DFT (PBEsol) run on YGaAl3N5 (Imm2), on the lattice of InGaAl3N5 finished: static ε_r = 10.3